DFT results

Compound, Space group, Theory, Result, observed
ordered Hf0.5Zr0.5W2, F-43m, r2SCAN meta-GGA, density 15.15 g/cm³; energy above competing phases 0 meV/atom; cohesive energy 7.47 eV/atom; states at Fermi level 0.37 per eV per atom, -
Mg3Se2S, Cc, r²SCAN+rVV10, density 2.93 g/cm³; energy above competing phases 39 meV/atom; cohesive energy 3.83 eV/atom, -
TaBSe, P-3m1, r²SCAN+rVV10, density 9.88 g/cm³; energy above competing phases -33 meV/atom; cohesive energy 6.66 eV/atom; states at Fermi level 0.16 per eV per atom, -
ThSr2O4, Pbam, r2SCAN meta-GGA, density 6.56 g/cm³; energy above competing phases 28 meV/atom; cohesive energy 6.46 eV/atom, -
GaCr3C2, P63/mmc, r2SCAN meta-GGA, density 6.35 g/cm³; energy above competing phases 8 meV/atom; cohesive energy 4.82 eV/atom; states at Fermi level 0.51 per eV per atom, -
VTa2Se6, C2/m, r²SCAN+rVV10, density 7.14 g/cm³; energy above competing phases -9 meV/atom; cohesive energy 5.14 eV/atom; states at Fermi level 0.21 per eV per atom, -
β-germanium diselenide, -, r²SCAN+D4, density 4.27 g/cm³; energy above competing phases 6 meV/atom, "density = 4.39 g/cm³ (layered, α-GeS2 type)"
HgVO3, P-1, r²SCAN+rVV10, density 7.09 g/cm³; energy above competing phases -22 meV/atom; cohesive energy 4.76 eV/atom, -
Ir3ScB2, P-62m, r2SCAN meta-GGA, density 13.88 g/cm³; energy above competing phases 56 meV/atom; cohesive energy 6.96 eV/atom; states at Fermi level 0.14 per eV per atom, -
Bi8S3, R-3m, r²SCAN+rVV10, density 8.67 g/cm³; energy above competing phases 37 meV/atom; cohesive energy 2.86 eV/atom; states at Fermi level 0.06 per eV per atom, -
tetragonal tungsten monoboride, -, DFT-LDA, density 16.03 g/cm³; energy above competing phases -83 meV/atom; states at Fermi level 0.29 per eV per atom, density = 15.2 g/cm³ (298 K)
Ti6Ge5, Ibam, r2SCAN meta-GGA, density 6.19 g/cm³; energy above competing phases 15 meV/atom; cohesive energy 5.03 eV/atom; states at Fermi level 0.85 per eV per atom, -
Rh5V3, Amm2, r2SCAN meta-GGA, density 10.27 g/cm³; energy above competing phases 19 meV/atom; cohesive energy 5.55 eV/atom; states at Fermi level 0.60 per eV per atom, -
silicon monoselenide (SiSe), Pnma, r²SCAN+D4, density 4.05 g/cm³; energy above competing phases 398 meV/atom, -
Mo2B3, P63/mmc, r2SCAN meta-GGA, density 7.27 g/cm³; energy above competing phases 308 meV/atom; cohesive energy 6.12 eV/atom; states at Fermi level 0.46 per eV per atom, -
Sc2La2Si2O, I4/mmm, DFT (PBEsol), density 5.02 g/cm³; energy above competing phases -65 meV/atom; states at Fermi level 0.76 per eV per atom, -